Calculated properties

ZrNiCuSi2 in I-4m2, -1.2% uniaxial strain along [100] by SevenNet-l3i5 (machine-learned potential) => frequency of the lowest Γ-point optical mode (negative values denote imaginary frequencies) 137.2 cm^-1
Sr2CAs2ClBr in #8 by SevenNet-0+D3(BJ) (machine-learned potential) (remark: doubtful: it relaxed to a cell whose proportions differ from the given one's by over 8%) => frequency of the lowest Γ-point optical mode (negative values denote imaginary frequencies) 50.30 cm^-1
Cd7CaO8 in #156 by SevenNet-l3i5 (machine-learned potential) => frequency of the lowest Γ-point optical mode (negative values denote imaginary frequencies) 54.64 cm^-1
YInS2 in R3m by MACE-MPA-0 (machine-learned potential) => frequency of the lowest Γ-point optical mode (negative values denote imaginary frequencies) 37.34 cm^-1
OsCs2O2F4 in #12, +1.2% [001] uniaxial strain by r²SCAN => frequency of the lowest Γ-point optical mode (negative values denote imaginary frequencies) 55.79 cm^-1, orientationally averaged electronic relative permittivity εr,∞ 2.600, direction-averaged n(0) 1.612
Rh7V in #225 by GFN1-xTB (tight binding) => frequency of the lowest Γ-point optical mode (negative values denote imaginary frequencies) 77.72 cm^-1
Sc3CdC in #221 by MACE-MPA-0 (machine-learned potential) => frequency of the lowest Γ-point optical mode (negative values denote imaginary frequencies) 123.8 cm^-1
IrAgS2 in #164, with the lattice vectors of NaIrS2 by r²SCAN => frequency of the lowest Γ-point optical mode (negative values denote imaginary frequencies) -26.25 cm^-1
AlInCu2Se3S in #1 by HISS => frequency of the lowest Γ-point optical mode (negative values denote imaginary frequencies) 65.69 cm^-1
Sc2AgLiSe3Te in #1 by r²SCAN => frequency of the lowest Γ-point optical mode (negative values denote imaginary frequencies) 38.74 cm^-1, orientationally averaged electronic relative permittivity εr,∞ 5.833, direction-averaged n(0) 2.415
CuPt3Mo4 in #35 by EAM (force field) => frequency of the lowest Γ-point optical mode (negative values denote imaginary frequencies) 34.48 cm^-1
Ga4BAs5 in #160, +0.5% [11-20] uniaxial strain by r²SCAN => frequency of the lowest Γ-point optical mode (negative values denote imaginary frequencies) 48.93 cm^-1
ThCaRb2O4 in #10, (010)-plane biaxial strain: +2.4% by GGA-PBEsol => frequency of the lowest Γ-point optical mode (negative values denote imaginary frequencies) 36.93 cm^-1, orientationally averaged electronic relative permittivity εr,∞ 3.584, direction-averaged n(0) 1.893
Au3Cd2Si in #166, with the lattice vectors of Cd2Ni3Si by GGA-PBEsol => frequency of the lowest Γ-point optical mode (negative values denote imaginary frequencies) -86.62 cm^-1
VNO2F6 in Cmmm, at 1 GPa by rVV10 => frequency of the lowest Γ-point optical mode (negative values denote imaginary frequencies) 16.47 cm^-1
Ga2InAlS4Se2 in #1, +2.4% [010] uniaxial strain, lateral dimensions fixed by GGA-PBEsol => frequency of the lowest Γ-point optical mode (negative values denote imaginary frequencies) 39.87 cm^-1
AlInSe3 in #12, at 3 gigapascals by r2SCAN+D3(BJ) => frequency of the lowest Γ-point optical mode (negative values denote imaginary frequencies) 42.13 cm^-1
Al2GaPAs2 in #156, at 1 gigapascals by r²SCAN => frequency of the lowest Γ-point optical mode (negative values denote imaginary frequencies) 64.16 cm^-1, average lattice thermal conductivity at 300 K 39.14 W/(m K), phonon thermal conductivity κph in the plane normal to c at 300 K 44.59 W/(m K), lattice thermal conductivity parallel to c (300 K) 28.23 W/(m K), direction-averaged lattice contribution to the thermal conductivity at 300 K with every element isotopically pure 39.66 W/(m K)
GaAlSb2O8 in #3, (001)-plane biaxial strain: -1% by r²SCAN => frequency of the lowest Γ-point optical mode (negative values denote imaginary frequencies) 178.0 cm^-1, orientationally averaged electronic relative permittivity εr,∞ 3.931, direction-averaged n(0) 1.983
Al3InZn2O8 in #166 by GGA-PBEsol => frequency of the lowest Γ-point optical mode (negative values denote imaginary frequencies) 134.3 cm^-1, orientationally averaged electronic relative permittivity εr,∞ 3.814, average lattice thermal conductivity at 300 K 18.07 W/(m K), phonon thermal conductivity κph in the plane normal to c at 300 K 16.38 W/(m K), lattice thermal conductivity parallel to c (300 K) 21.44 W/(m K), direction-averaged lattice contribution to the thermal conductivity at 300 K with every element isotopically pure 18.29 W/(m K)
SnSrNa2Cl6 in #146 by HSE => frequency of the lowest Γ-point optical mode (negative values denote imaginary frequencies) 69.53 cm^-1
InRh2Li in #225 by r²SCAN => frequency of the lowest Γ-point optical mode (negative values denote imaginary frequencies) 144.0 cm^-1
ZrO2 in #137, shear strain of +1.5% between the [100] and [001] directions by r²SCAN => frequency of the lowest Γ-point optical mode (negative values denote imaginary frequencies) 103.2 cm^-1, orientationally averaged electronic relative permittivity εr,∞ 5.072, direction-averaged n(0) 2.252 [experiment: ZrO2 (tetragonal, P42/nmc): refractive index 2.05 (film, visible region, approximate); unstrained ZrO2 (tetragonal, P42/nmc): electronic permittivity 4.9 (orientation average)]
AlLa3S6 in #156 by r²SCAN => frequency of the lowest Γ-point optical mode (negative values denote imaginary frequencies) -96.96 cm^-1, orientationally averaged electronic relative permittivity εr,∞ 7.370, direction-averaged n(0) 2.715